We ran r2SCAN on the PtHg2(110) surface (P4/mmm) (half a plane of Hg termination above Pt) and found that its work function is 4.23 eV.
When the Li2Tm3Ge3(001) surface (Cmcm) (TmGe termination above Tm) is calculated with r2SCAN, the work function is 3.30 eV.
When the TaMnSi(0001) surface (P-62m) (Mn3Si2 termination above Ta3Si) is calculated with r2SCAN, the work function is 4.35 eV.
We ran r2SCAN on the CeCu2Ge2(001) surface (I4/mmm) (half a plane of Ce termination above Ge) and found that its work function is 2.57 eV.
We ran r2SCAN on the (111) surface of Mn2VGa (Fm-3m) (ending in V over Mn) and found that its work function is 3.80 eV.
When the Y3ScIn12(001) surface (P4/mmm) (ScIn termination above 2 In) is calculated with r2SCAN, the work function is 3.66 eV.
We ran r2SCAN on the FePd5(110) surface (Cmmm) (Pd termination above Fe) and found that its work function is 4.49 eV.
We ran r2SCAN on the V5B6(131) surface (Cmmm) (B termination above V2B2) and found that its work function is 4.67 eV.
We ran r2SCAN on the tetrapalladium sulfide(101) surface (P-421c) (half a plane of Pd termination above Pd and 2 Pd) and found that its work function is 4.72 eV.
We ran r2SCAN on the iridium(VI) oxide(0001) surface (P6322) (half a plane of O termination above Ir) and found that its work function is 6.95 eV.
We ran r2SCAN on the Ru2B3(10-11) surface (P63/mmc) (B termination above B and RuB) and found that its work function is 5.37 eV.
When the Ba3YMnS6(10-11) surface (R-3c) (S termination above Mn) is calculated with r2SCAN+rVV10, the work function is 5.32 eV.
We ran r2SCAN on the CoNiAs4(001) surface (P2/m) (As termination above Co) and found that its work function is 4.94 eV.
We ran r2SCAN on the CrV2S4(20-1) surface (C2/m) (S termination above VS) and found that its work function is 4.80 eV.
We ran r2SCAN on the La2MgZn4Ga3(100) surface (P-4m2) (LaMgZn2Ga termination above LaZn2Ga2) and found that its work function is 3.80 eV.
When the (210) surface of CaPtIn (Pnma) (ending in Pt over Ca) is calculated with r2SCAN, the work function is 3.58 eV.